First-principles data

PBEsol+D3(BJ) gives a sheet of As2Te3 (-0.75% uniaxial strain along a shortest lattice vector) an ionization energy of 4.7 eV. HSE gives a two-dimensional crystal of ZrS2 an ionization energy of 7.1 eV. GGA-PBEsol predicts that a two-dimensional crystal of LiBr (+0.8% biaxial strain in its plane) has an ionization energy of 7.3 eV. PBE+rVV10L predicts that a two-dimensional crystal of Ti2Cl3Br3 (+0.5% biaxial strain in its plane) (remark: doubtful) has an ionization energy of 5.1 eV. GGA-PBEsol gives a two-dimensional crystal of H2MnO2 (+1% biaxial strain in its plane) an ionization energy of 1.8 eV. revPBE gives a two-dimensional crystal of SnBiSbSe4 (remark: doubtful) an ionization energy of 5.4 eV. PBE+D3(BJ) predicts that a two-dimensional crystal of BiSbSe3 has an ionization energy of 5.7 eV. PBE+D3(BJ) gives a two-dimensional crystal of Ge2CO2 (-1.5% biaxial strain in its plane) an ionization energy of 7.5 eV.